{"formula": "interstitially incorporated O close to where the SiO2 film meets the 4H-SiC(11-20) substrate", "case": "1.4 Å into the 4H-SiC from interface 1, bonded to 2 Si at charge +2, bonded to 3 Si at charge -2", "xc": "HISS", "remark": "one site in one model; includes a wider rearrangement of the stack; its rebonding leaves an atom further out short of a bond; the defect moves or rebonds away from this site; the same calculation in HSE06 missed its lab check", "ε(+2/+1) − E_VBM, 4H-SiC [eV]": 0.09, "ε(+1/0) − E_VBM, 4H-SiC [eV]": 1.33}